Formula; Symmetry; Method; Remark; Result
Be6SiCl4F12; I-43m, cubic; r²SCAN; -; "self-trapping energy E_ST of a hole 0.83 eV; self-trapped hole level depth 2.41 eV"
ZnSiTeO6; P312, trigonal; r²SCAN; -; "self-trapping energy E_ST of a hole 0.75 eV; self-trapped hole level depth 1.95 eV"
AgHoO2; R-3m, rhombohedral; r²SCAN; no self-trapped carrier was found; self-trapping energy E_ST of a hole 0.00 eV
ordered Sn0.875Ge1.125O3; R3, rhombohedral; r2SCAN+rVV10; no self-trapped carrier was found; self-trapping energy E_ST of a hole 0.00 eV
Ga3O4F; Pnnm, orthorhombic; r²SCAN; -; "self-trapping energy E_ST of a hole 1.05 eV; self-trapped hole level depth 2.34 eV"
KAgC2N2; P-31c, trigonal; r²SCAN; -; "self-trapping energy E_ST of a hole 0.41 eV; self-trapped hole level depth 0.79 eV"
TiDy12Si11O41; Cm, monoclinic; r²SCAN; -; "self-trapping energy E_ST of a hole 1.47 eV; self-trapped hole level depth 3.16 eV"
AgZn2GaSe4; I-42m; r²SCAN; no self-trapped carrier was found; self-trapping energy E_ST of a hole 0.00 eV